Calculated properties

Titanium incorporated on the zirconium sublattice in baddeleyite (ZrO2) (M_tot = 0 μ_B at q = 0, M_tot = 1 μ_B at q = -1) was studied in HISS (remark: the host also self-traps holes; such values missed their lab check), where its vertical emission energy for radiative hole capture at charge state -1 equals 2.77 eV and its E_opt (vertical), hole photoionization to the valence band from charge 0 equals 5.09 eV. Cr on Al's site in wurtzite AlN (P63mc) (net spin 3 μB at charge 0 and 4 μB at charge -1) was studied in DD-r2SCAN (remark: such values missed their lab check), where its classical (Franck-Condon) emission energy for radiative electron capture at charge 0 equals 1.74 eV, its E_abs for electron photoemission to the conduction band from q = -1 (vertical) equals 3.46 eV, its vertical emission energy for radiative hole capture at charge state -1 equals 3.19 eV and its E_opt (vertical), hole photoionization to the valence band from charge 0 equals 4.91 eV.